DFT (LDA) predicts that SiAs (silicon arsenide) in R-3m, #166 has a volume of 22 Å³ per atom. DFT (r2SCAN) gives Ba<sub>4</sub>Y<sub>3</sub>LuO<sub>10</sub> in Cm, #8 a shortest distance from Ba to its first shell of neighbours of 2.641 Å and a longest distance from Ba to its first shell of neighbours of 2.958 Å. MACE-MPA-0 (machine-learned potential) predicts that Mg3ZnGe8 in R-3m (remark: without LO-TO splitting) has a highest zone-center phonon of 223 cm⁻¹. B1WC gives MgCdGe<sub>2</sub>P<sub>3</sub>As in P1, #1 (+4.5% uniaxial strain along [010], other dimensions held) a calculated smallest direct gap of 1.529 eV.